Compound	Space group	Method	Result
Zr5Sn3B	No. 193	r2SCAN	r.m.s. amplitude of thermal vibration of Zr along the c-axis at T = 298 K 0.068 Å; Zr RMS displacement ⊥ c at 298 K 0.068 Å; r.m.s. amplitude of thermal vibration of Sn along the c-axis at T = 298 K 0.083 Å; Sn RMS displacement ⊥ c at 298 K 0.067 Å; r.m.s. amplitude of thermal vibration of B along the c-axis at T = 298 K 0.086 Å; B RMS displacement ⊥ c at 298 K 0.076 Å
SrSi2O5	No. 64	r2SCAN	rms displacement of O along the a axis at 298 K 0.066 Å; b-axis RMS displacement of O at 298 K 0.066 Å; r.m.s. amplitude of thermal vibration of O along the c-axis at T = 298 K 0.071 Å
Sr2MgRhO6	I4/m	r2SCAN	r.m.s. amplitude of thermal vibration of Sr along the c-axis at T = 298 K 0.086 Å; Sr RMS displacement ⊥ c at 298 K 0.087 Å; r.m.s. amplitude of thermal vibration of Mg along the c-axis at T = 298 K 0.066 Å; Mg RMS displacement ⊥ c at 298 K 0.068 Å; r.m.s. amplitude of thermal vibration of Rh along the c-axis at T = 298 K 0.054 Å; Rh RMS displacement ⊥ c at 298 K 0.055 Å
Ru7B3	P63mc	r2SCAN	r.m.s. amplitude of thermal vibration of Ru along the c-axis at T = 298 K 0.060 Å; Ru RMS displacement ⊥ c at 298 K 0.060 Å; r.m.s. amplitude of thermal vibration of B along the c-axis at T = 298 K 0.082 Å; B RMS displacement ⊥ c at 298 K 0.074 Å
MgCdS2	No. 156	r2SCAN	r.m.s. amplitude of thermal vibration of Mg along the c-axis at T = 298 K 0.121 Å; Mg RMS displacement ⊥ c at 298 K 0.114 Å; r.m.s. amplitude of thermal vibration of Cd along the c-axis at T = 298 K 0.128 Å; Cd RMS displacement ⊥ c at 298 K 0.128 Å; r.m.s. amplitude of thermal vibration of S along the c-axis at T = 298 K 0.112 Å; S RMS displacement ⊥ c at 298 K 0.112 Å
AgBi4F13	No. 82	r2SCAN	r.m.s. amplitude of thermal vibration of Ag along the c-axis at T = 298 K 0.093 Å; Ag RMS displacement ⊥ c at 298 K 0.182 Å; r.m.s. amplitude of thermal vibration of Bi along the c-axis at T = 298 K 0.098 Å; Bi RMS displacement ⊥ c at 298 K 0.093 Å; r.m.s. amplitude of thermal vibration of F along the c-axis at T = 298 K 0.115 Å; F RMS displacement ⊥ c at 298 K 0.117 Å
TiNi2Cu	No. 59	r2SCAN	rms displacement of Cu along the a axis at 298 K 0.073 Å; b-axis RMS displacement of Cu at 298 K 0.067 Å; r.m.s. amplitude of thermal vibration of Cu along the c-axis at T = 298 K 0.075 Å
Sr3AlN3	P63/m	r2SCAN	r.m.s. amplitude of thermal vibration of Sr along the c-axis at T = 298 K 0.085 Å; Sr RMS displacement ⊥ c at 298 K 0.089 Å; r.m.s. amplitude of thermal vibration of Al along the c-axis at T = 298 K 0.078 Å; Al RMS displacement ⊥ c at 298 K 0.080 Å; r.m.s. amplitude of thermal vibration of N along the c-axis at T = 298 K 0.098 Å; N RMS displacement ⊥ c at 298 K 0.090 Å